formula & space group & case & theory & result & experiment \\
\hline
Nb$_2$O$_5$ (niobium oxide) & Pbam, no. 55 & +0.5% uniaxial strain along [010] & PBEsol & lowest zone-center optical phonon frequency (negative if imaginary) 50.51 1/cm; relative permittivity ε$_r$ (electronic contribution, averaged over directions) 4.428; polarization-averaged long-wavelength refractive index 2.104 & unstrained Nb2O5 (B, C2/c): refractive index = 2.64 (at 632.8 nm) \\
Ta2AsP & Imm2 & +3% uniaxial strain along [010] & PBE & lowest zone-center optical phonon frequency (negative if imaginary) 127.6 1/cm & - \\